DFT results

formula  space group  case  functional  remark  result
InGaZnO4  P2/m  Hg on Ga's site, Ga and Zn ordered in rows, charge 0, spin 1/2, about Cs symmetry, nucleus: Zn with 5 O at 1.98 to 2.18 Å, 2.07 Å from the atom with the most spin, mean of 2 alike  DD-PBE0 on HSE06 geometries  the isotropic part lacks core polarization  ⁶⁷Zn isotropic hyperfine interaction A_iso -7.13 MHz; b(⁶⁷Zn) (hyperfine convention A∥ = a + 2b) 0.33 MHz
a-SiO2 with an OH site density of 4.1 sites/nm²  -  reaction O-H* + Mo(NtBu)2(NMe2)2 → O-Mo(NtBu)(NHtBu)(NMe2)2* (Mo(NtBu)2(NMe2)2 = bis(tert-butylimido)bis(dimethylamido)molybdenum), surface cell area 1.45 nm²  rev-vdW-DF2//r²SCAN+rVV10  r2SCAN+rVV10 missed its lab check on barriers; a lower path may exist; one patch of a glass that a learned potential made; the adsorbed and transition states count from slightly different forms of the surface; the reference surface relaxed to a lower form; the slab has a lower form  activation energy E_a referenced to the adsorbed state 0.09 eV